Calculated properties

Crystal  Space group  Functional  Result
ZrAs2Te  Pm, monoclinic  r²SCAN+rVV10  average QTAIM charge of Zr 1.67 e; average QTAIM charge of As -0.37 e; average QTAIM charge of Te -0.94 e
Ti8GaSi2  C2/m, monoclinic  DFT (r2SCAN)  average QTAIM charge of Ti 0.71 e; average QTAIM charge of Ga -1.60 e; average QTAIM charge of Si -2.04 e
LaIrPdP2  P4/nmm, tetragonal  DFT (r2SCAN)  average QTAIM charge of La 1.64 e; average QTAIM charge of Ir -0.62 e; average QTAIM charge of Pd -0.27 e; average QTAIM charge of P -0.38 e
Fr2LiPuI6  Fm-3m, cubic  r²SCAN+U  average QTAIM charge of Fr 0.86 e; average QTAIM charge of Li 0.92 e; average QTAIM charge of Pu 1.79 e; average QTAIM charge of I -0.74 e
Nb2Co3Ir3  P-6m2, hexagonal  DFT (r2SCAN)  average QTAIM charge of Nb 1.45 e; average QTAIM charge of Co -0.05 e; average QTAIM charge of Ir -0.92 e
ScRhCu4  F-43m, cubic  DFT (r2SCAN)  average QTAIM charge of Sc 1.64 e; average QTAIM charge of Rh -0.76 e; average QTAIM charge of Cu -0.22 e
SrCa2Mg2In2  R-3m, rhombohedral  DFT (r2SCAN)  average QTAIM charge of Sr 1.33 e; average QTAIM charge of Ca 1.26 e; average QTAIM charge of Mg 1.10 e; average QTAIM charge of In -3.02 e
Y3RhIr2  Cmmm, orthorhombic  DFT (r2SCAN)  average QTAIM charge of Y 1.67 e; average QTAIM charge of Rh -1.42 e; average QTAIM charge of Ir -1.79 e
EuPd2Bi2  P4/nmm  r²SCAN+rVV10  average QTAIM charge of Eu 1.39 e; average QTAIM charge of Pd -0.67 e; average QTAIM charge of Bi -0.02 e
La2O3  R-3c, rhombohedral  DFT (r2SCAN)  average QTAIM charge of La 2.10 e; average QTAIM charge of O -1.40 e
B20 FeGe  -  DFT (r2SCAN)  average QTAIM charge of Fe 0.21 e; average QTAIM charge of Ge -0.21 e
La2Ir4AuSn3  P-4m2  DFT (r2SCAN)  average QTAIM charge of La 1.68 e; average QTAIM charge of Ir -1.11 e; average QTAIM charge of Au -0.52 e; average QTAIM charge of Sn 0.54 e
Y2Ag5Al5  Pmmm, orthorhombic  DFT (r2SCAN)  average QTAIM charge of Y 1.71 e; average QTAIM charge of Ag -1.29 e; average QTAIM charge of Al 0.61 e
Tl3CuMn2Cl8  P-3m1, trigonal  r²SCAN+U+rVV10  average QTAIM charge of Tl 0.79 e; average QTAIM charge of Cu 0.73 e; average QTAIM charge of Mn 1.39 e; average QTAIM charge of Cl -0.73 e
InSn2Bi  I4/mmm, tetragonal  r²SCAN+rVV10  average QTAIM charge of In 0.19 e; average QTAIM charge of Sn 0.00 e; average QTAIM charge of Bi -0.19 e
KPbPS4  Pnma, orthorhombic  r²SCAN+rVV10  average QTAIM charge of K 0.85 e; average QTAIM charge of Pb 1.16 e; average QTAIM charge of P 1.62 e; average QTAIM charge of S -0.91 e
Ca2NiPt3Sb4  P-4m2, tetragonal  DFT (r2SCAN)  average QTAIM charge of Ca 1.47 e; average QTAIM charge of Ni -0.20 e; average QTAIM charge of Pt -1.19 e; average QTAIM charge of Sb 0.21 e
CaZrSb2  R3m, rhombohedral  r²SCAN+rVV10  average QTAIM charge of Ca 1.39 e; average QTAIM charge of Zr 1.58 e; average QTAIM charge of Sb -1.49 e
Nb6Mo5Rh  Immm  DFT (r2SCAN)  average QTAIM charge of Nb 0.70 e; average QTAIM charge of Mo -0.56 e; average QTAIM charge of Rh -1.40 e
RbCaSnCl5  C2/c, monoclinic  r²SCAN+rVV10  average QTAIM charge of Rb 0.88 e; average QTAIM charge of Ca 1.61 e; average QTAIM charge of Sn 1.32 e; average QTAIM charge of Cl -0.76 e
MgTiIrPt  I-4m2, tetragonal  DFT (r2SCAN)  average QTAIM charge of Mg 1.61 e; average QTAIM charge of Ti 1.59 e; average QTAIM charge of Ir -1.61 e; average QTAIM charge of Pt -1.59 e
Sc2Pt2Ga3Ge  Cm  DFT (r2SCAN)  average QTAIM charge of Sc 1.60 e; average QTAIM charge of Pt -1.64 e; average QTAIM charge of Ga 0.10 e; average QTAIM charge of Ge -0.23 e
Sr3Au4Al2  C2/m, monoclinic  DFT (r2SCAN)  average QTAIM charge of Sr 1.40 e; average QTAIM charge of Au -1.74 e; average QTAIM charge of Al 1.37 e
Cd4GeS6  Cc, monoclinic  DFT (r2SCAN)  average QTAIM charge of Cd 0.97 e; average QTAIM charge of Ge 1.45 e; average QTAIM charge of S -0.89 e